Computed values

Compound & Symmetry & System & Theory & Remark & Result \\
\hline
ordered Mg0.125Cd0.875Te & Cm & As-for-Te substitution (site 3 of 8), sublattice concentration 1/24 & MACE-MPA-0 (machine-learned potential) & - & ΔE_sub 0.84 eV \\
1T-VS2 & - & Fe-for-vanadium substitution, doped with 11.1% iron & r²SCAN+D3(BJ) & doubtful & unit-cell edge length a 3.255 angstrom; unit-cell edge length c 5.703 angstrom; average of the 6 shortest interatomic distances from the doping site 2.282 angstrom; per-atom volume change ΔV/V_0 0.400 % \\